DFT results

- Cd2(BF4)As (P212121): r2SCAN+rVV10 with independent particles and HSE06's gap ε∞ (IPA) 4.05, Abbe number 8.4, photovoltaic efficiency limit for an absorber thickness of 500 nm 3.2 %, α(589 nm) 0.00 per μm
- Ca2ZnH6 (Fm-3m): r2SCAN with independent particles and r2SCAN's gap ε∞ (IPA) 5.69, variation of the optical absorption onset with polarisation 0.00 eV